* MgHf4TiNi6 (space group Imm2), +1% biaxial strain in the (001) plane, other dimensions held: r2SCAN meta-GGA nearest-neighbor distance averaged over all atoms 2.598 Å, shortest Ni–neighbor distance in the first coordination shell 2.520 Å, d_max from Ni to its first coordination shell 3.275 Å